Sc2O2Se in I4/mmm, tetragonal | PBEsol | E_f: -2.97 eV per atom
hafnia in P-3m1, trigonal | PBEsol (remark: doubtful: it includes the strain energy of another functional's geometry) | E_f: -3.50 eV per atom; vs observed: HfO2 (monoclinic, P21/c): formation enthalpy = -1144.7 kJ/mol (298 K)
ordered Hf0.5Ti0.5N in P4/nmm, tetragonal | PBE | E_f: -1.66 eV per atom
MgZr2N3Cl in P4/mmm, tetragonal | r2SCAN | E_f: -1.65 eV per atom
Ta2CrCo5B2 in P4/mbm | PBE | E_f: -0.34 eV per atom
SrInSn in P63/mmc, hexagonal | MACE-MPA-0 (machine-learned potential) | E_f: -0.52 eV per atom
WC-type molybdenum monocarbide | MACE-MPA-0 (machine-learned potential) | E_f: -0.08 eV per atom; vs observed: formation enthalpy = -8.4 kJ/mol (simple hexagonal, 298 K)
PtCu2Al in R-3m, rhombohedral | PW91 (remark: doubtful: it includes the strain energy of another functional's geometry) | E_f: -0.45 eV per atom
Pb2Si4C3Ge3 in P3m1 | r2SCAN | E_f: 0.61 eV per atom
BaGa2As2 in P21/c | PBE+D3(BJ) (remark: doubtful: it includes the strain energy of another functional's geometry) | E_f: -0.65 eV per atom
Na2VF6 in P-3m1, trigonal | PBE | E_f: -2.81 eV per atom
AlB2N2P in P3m1, trigonal | r2SCAN | E_f: -0.73 eV per atom
Mn3FeSi2O8 in P21, monoclinic | PBE+U | E_f: -2.52 eV per atom
MgHg2Zn2S5 in Imm2 | r2SCAN | E_f: -0.79 eV per atom
RuAsSb in Pmn21 | rev-vdW-DF2 | E_f: -0.17 eV per atom
ordered Zr0.5Ti0.5Pb in Pmma, orthorhombic | PET-OMat-S (machine-learned potential) | E_f: 0.00 eV per atom
YNbC2 in R-3m, rhombohedral | PET-OMat-S (machine-learned potential) | E_f: -0.46 eV per atom
ordered In0.5GaAl0.5S3 in R3, rhombohedral | PBEsol | E_f: -0.69 eV per atom
BaPbO2 in Pma2, orthorhombic | MACE-MPA-0 (machine-learned potential) | E_f: -1.95 eV per atom
ZrLiSiAs in P4/nmm, tetragonal | LDA (remark: doubtful: it includes the strain energy of another functional's geometry) | E_f: -0.89 eV per atom
In6NP5 in C222, orthorhombic | PBEsol | E_f: -0.14 eV per atom
Mg4VN4 in P-43m, cubic | LDA (remark: doubtful: it includes the strain energy of another functional's geometry) | E_f: -0.57 eV per atom
CdAl2SiO6 in P-3m1 | PBE+D3(BJ) | E_f: -2.25 eV per atom
In2BAl2N5 in R3m, rhombohedral | LDA | E_f: -0.72 eV per atom
BaHg2As2 in I4/mmm | PET-OMAD-S (machine-learned potential) | E_f: -0.44 eV per atom
CuBaGaF6 in P312, trigonal | PBE | E_f: -2.65 eV per atom
cubic antiperovskite Ca3PbO | SevenNet-0+D3(BJ) (machine-learned potential) | E_f: -1.67 eV per atom
ordered W0.5Mo0.5B2 in P-6m2, hexagonal | PET-OMat-S (machine-learned potential) | E_f: -0.38 eV per atom
antimony(III) telluride in R-3m, rhombohedral | PET-OMAD-S (machine-learned potential) (remark: doubtful: it includes the strain energy of another functional's geometry) | E_f: -0.13 eV per atom; vs observed: formation enthalpy = -56.5 kJ/mol (rhombohedral, 298 K)
Nb2IrCo5 in Amm2, orthorhombic | MACE-MPA-0 (machine-learned potential) | E_f: -0.22 eV per atom
Cd2ZnS2Se in P3m1 | PBE | E_f: -0.63 eV per atom
ordered LuSb0.75P0.25 in Pm-3m, cubic | PBE+D4 | E_f: -1.11 eV per atom